1. silicon-rich a-SiN:H ([H] = 13 at.%, cell composition Si52N56H16), reaction Si-N + HCl → Si-Cl + H-N of one molecule with one Si-N bond, for one typical Si–N bond of length 1.75 Å, Si bound to 1 H and 3 N, departing N bound to 3 Si, Si–N–Si angles of 108° and 133° to this bond: r2SCAN+rVV10 (remark: the glass is a bond-switching model) zero-point energy correction to the pre-reaction complex energy (relative to the free gas and the empty glass) 0.08 eV, zero-point energy correction to the reaction energy (relative to the free gas and the empty glass) 0.16 eV
2. clean amorphous Al2O3 surface, ligand transfer O* + COCl2 → O-COCl* + Cl*, which hands Cl to a top Al atom (originally bonded to 3 O), 1.11 nm² supercell: r2SCAN+rVV10 (remark: one patch of a glass that a learned potential made; the saddle covers only a later part of the step) q_Bader(O, reacting atom) at the TS -1.43 e, q_Bader(Al, reacting atom) at the TS 2.57 e, q_Bader(C, reacting atom) at the TS 1.70 e, q_Bader(Cl, reacting atom) at the TS -0.59 e
3. amorphous In-Ga-Zn oxide (In:Ga:Zn = 1:1:2), O atom (bonded to 3 In and 1 Zn; 3.02 Å from the defect) at interstitial H (charge -1; as H on metal; nearest metals Ga at 1.6 Å, In at 2.2 Å, Zn at 2.6 Å, Zn at 2.7 Å and Ga at 3.6 Å): LAK on r2SCAN geometries (remark: such values missed their lab check; a learned potential made the glass; usually not the lowest form at this charge; includes a lasting rearrangement of the glass) ¹⁷O NMR quadrupolar coupling parameter C_Q 1.74 MHz
4. lone Ir adatom on 1.5% biaxially compressed Au(111): r2SCAN+rVV10 (remark: functionals disagree on its spin) shortest interatomic distance to Au at the top of the lowest hopping barrier 2.55 Å, vertical distance above the clean surface's outermost atom at the saddle of the minimum-barrier hop 1.84 Å, QTAIM (Bader) charge at the saddle point of the lowest-barrier hop 0.03 e, size of the adatom's Hirshfeld spin moment at the activated state of the easiest hop 1.41 μB
5. the reaction Al(hfac)* → Al* + hfac* on Al/Cu-terminated θ-CuAl2(101), hfac: hexafluoroacetylacetonate: optB88-vdW//rev-vdW-DF2 (remark: this method puts whole depositions too far uphill; the surface itself rearranges) surface reaction energy ΔE, each adsorbate in its own cell 0.48 eV
6. freestanding ZrO2 membrane with (112) faces and 8 cation layers, derived from the tetragonal P42/nmc polymorph, indexed with a = 3.6 Å, b = 3.6 Å, c = 5.2 Å, coverage of 1 HF per 37 Å² on each surface: PBEsol on r2SCAN+rVV10 geometries (remark: not checked against measurements; the bare film is only metastable; it may have no barrier to the lower form; only metastable) average adsorption energy E_ads per HF molecule, referenced to the clean slab (negative if favourable) -2.636 eV
7. reaction of HF with Zr(OH)3(OSiF3) in water to give SiF4 and Zr(OH)4, 1 M in pure H2O, no dissociation, no explicit solvent waters: DLPNO-CCSD(T)/CBS//B3LYP-D4 plus ωB97M-V/SMD solvation (remark: checked against only a few measurements; the continuum hydrates HF too weakly) change in Gibbs energy on reaction at 25 °C 13.4 kJ mol⁻¹
8. the aqueous cleavage of the Ge-Ge bond of GeH2(OH)-GeH3 (a cluster model of germanium) by water (helped by NH3), 3 further explicit waters, etchant at 1 mol/L, an alternative to the lowest path found, direct path with no adduct: r2SCAN-D4/SMD//B3LYP-D4 (remark: this method missed its lab check; ωB97M-V's barriers for Ge and SiGe are far above those from measured etch rates) Gibbs energy of activation at 25 °C taken as the largest increase from the reactants or any preceding minimum 102.2 kJ mol⁻¹